First-principles data

Compound  Case  Theory  Remark  Result
bare Ni(111)  surface Ni atom (bonded to 9 Ni, and to C and Mo of the adsorbate; 0.1 Å above the adsorbate-free surface's top heavy atom; one of 2 alike) beside reacted Mo(CO)6 (split into C5MoO5 (on Ni) and CO (on Ni)), coverage 1.20 per nm²  PBEsol ΔSCF on r²SCAN+rVV10 geometries  its lab check passed, but had no case like this; other products may be lower; about the mean of a spin-split line  XPS chemical shift of Ni 2p3/2 from the substrate component -0.22 eV
bare NiSi(010), in the setting Pnma, whose b is the shortest axis  surface Ni atom (bonded to 4 Si, and to N of the adsorbate; 0.2 Å above the adsorbate-free surface's top heavy atom; one of 2 alike) beside intact adsorbed Sn(NMe2)4, coverage 0.44 per nm²  r²SCAN ΔSCF on r²SCAN+rVV10 geometries  its lab check passed, but had no case like this; the thin slab distorts; the surface is metastable, as it has a lower form; at best metastable, as a reacted form is lower  XPS chemical shift of Ni 2p3/2 from the substrate component -0.73 eV; initial-state contribution to the substrate-referenced nickel 2p3/2 binding-energy shift -0.66 eV; final-state (screening) contribution to the Ni 2p3/2 binding energy shift from the substrate line -0.07 eV